Calculated properties

Lu$_2$(CN$_2$)$_3$ (lutetium carbodiimide) (R32) by r2SCAN shifted to the HSE06 gap → static index of refraction (electronic only) 1.93, high-frequency dielectric constant ε$_∞$ 3.74, RI at 589 nm 1.99, birefringence in the long-wavelength limit 0.587, Δn at 589 nm 0.650, Abbe coefficient 25
C6H10CuN2O6S (P-1) by r2SCAN+rVV10 → mean Bader charge on nitrogen atoms -1.33 e, mean Bader charge on hydrogen atoms 0.22 e, mean Bader charge on copper atoms 1.20 e, mean Bader charge on carbon atoms 1.08 e, mean Bader charge on oxygen atoms -1.23 e, mean Bader charge on sulfur atoms 0.18 e
Fe$_2$Sc$_2$O$_7$ (Fd-3m) by r2SCAN+U → DOS at the Fermi level 0.17 per eV per atom
Sr3MgRu2O9 (P21/c) by r²SCAN → m$_e$*[010] 2.2 m0, electron effective mass at 5° from the c axis 2.8 m0, effective electron mass at 5° to the a* axis 11 m0
Ti3NbFe (C2/m) by r²SCAN → largest on-site spin moment (sphere-integrated) 1.71 Bohr magnetons
Cs$_2$Ag$_2$CaBr$_6$ (C2/m) by r2SCAN+rVV10 shifted to the HSE06 gap → refractive index at 589 nm at 18° to the c axis 1.81, refractive index at 589 nm for light polarized along b 1.84, refractive index at 589 nm in a direction 12° from the a axis 1.88
HfTaMnRu (P4mm) by r²SCAN → V$_{zz}$ at the Hf nucleus -1.33 ×10²¹ V/m², electric field gradient asymmetry η at the hafnium nucleus 0.00, magnitude of the Hf quadrupole coupling constant 108 MHz, highest nuclear quadrupole resonance frequency of hafnium 23.2 MHz, V$_{zz}$ at the Mn nucleus 1.00 ×10²¹ V/m², electric field gradient asymmetry η at the manganese nucleus 0.00
CaMgZn (Pbcm) by r²SCAN → resistivity × MFP, worst axis 22.8 ×10⁻¹⁶ Ω m²
Y$_2$MnAl$_3$ (R-3m) by r²SCAN → formation energy -0.51 eV/atom
C12H12Br2N4O3 (P21) by r2SCAN+rVV10 shifted to the HSE06 gap → refractive index at 589 nm for light polarized along b 1.68, n (E ∥ a, λ = 589 nm) 1.81, refractive index along c* at a wavelength of 589 nm 1.85
Ni$_2$PdPtGe$_2$ (P4mm) by r²SCAN → absorption cross section per unit volume of a small sphere in water from 400 to 700 nm 16 μm²/μm³, absorption cross section per unit volume of a small sphere in water from 700 to 1350 nm 4.7 μm²/μm³
VPt$_5$ (Cmmm) by r²SCAN → magnetic moment per atom 0.21 Bohr magnetons per atom